First-principles data

CdHgSSe (P3m1, No. 156), +1.5% strain applied along the [11-20] axis by GGA-PBE => lowest zone-centre optic mode frequency (negative when imaginary) 28.23 1/cm
zinc-blende iron mononitride, biaxial ε_∥ = +2.4%, (001) plane by GGA-PBE => lowest zone-centre optic mode frequency (negative when imaginary) 607.3 1/cm